Calculated properties

Formula & Space group & System & Method & Remark & Result \\
\hline
Ag2CdSnSe3S & P1 & (010) surface & DFT-r2SCAN & - & surface formation energy 0.32 J/m2 \\
lanthanum silver fluoride (LaAg5F8) & I-4m2 & point defect Ge_La & a hydrogen-like model (on r²SCAN's band mass) & a hydrogen-like estimate & donor energy level below the bottom of the conduction band 0.07 eV; min(E_T − E_V, E_C − E_T) for the deepest defect level 0.07 eV \\
PdIn26N27 & F-43m & - & DFT-HSE06 & - & V/N 15.4 Å^3/atom \\
Ba2Pt & R-3m & - & r²SCAN+rVV10 & - & sliding barrier ΔE_slide 0.81 meV/Å^2; interlayer slip barrier (harder-to-shear interface if there are two) 0.81 meV/Å^2 \\
potassium scandium selenide (KScSe2) & R-3m & - & DFT-r2SCAN & - & ΔE_f -1.88 eV per atom \\
strontium rhodium zirconium oxide (Sr8RhZr7O24) & P-1 & (02-1) surface & DFT-r2SCAN & - & ionization potential 4.05 eV \\
Er2SbSe & Pmmn & - & DFT-r2SCAN & - & ΔE_f -1.64 eV per atom \\
Bi4Sb2S9 & C2/c & - & DFT-HSE06 & - & theoretical minimum direct band gap 2.24 eV \\